With PBEsol, we obtain for a neutral Sb-on-As antisite in In3PAsSb (Cm) (36-atom cell) a calculated energy separation between the highest filled and lowest empty states of 0.000 eV. Calculations on the (001) surface of CoTa2O6 (P42/mnm) (9.0 Å film) with r2SCAN yield an E_surf of 2.31 J m⁻². With MACE-MPA-0 (machine-learned potential), we obtain for Cd2Zn2SnGe3O12 (R3) a bulk modulus B0 of 85 GPa. Calculations on the point defect Cu_Mg (site 1 of 2) in Mg2SnSiN4 (I-4) (site fraction 1/8) with PBEsol yield a ΔE_sub of 3.35 eV.